{"compound": "In₃Ga₂AlN₆ (indium gallium aluminum nitride)", "space_group": "P3m1", "method": "PET-OMAD-S (machine-learned potential)", "ΔEf [eV/atom]": -0.37}
{"compound": "Ti₃NbN₄ (titanium niobium nitride)", "space_group": "I4/mmm", "system": "+1% biaxial strain in the (110) plane", "method": "CHGNet 0.3.0 (machine-learned potential)", "mean atomic volume [Å3/atom]": 10.0}
{"compound": "Cs2TaNbS6", "space_group": "Fm-3m", "method": "PET-OMAD-S (machine-learned potential)", "mean atomic volume [Å3/atom]": 23.0}
{"compound": "rutile MgF2", "space_group": "P42/mnm", "system": "started as rutile", "method": "GGA-PBE", "mean electronic dielectric constant ε∞": 2.019, "static refractive index n(0) averaged over directions": 1.421, "birefringence n∥ − n⊥ relative to the optic axis": 0.014, "experimental value": "electronic permittivity = 1.9 (rutile), refractive index = 1.38 (tetragonal, anisotropic), size of the birefringence = 0.012 (single crystal, green light, optically positive)"}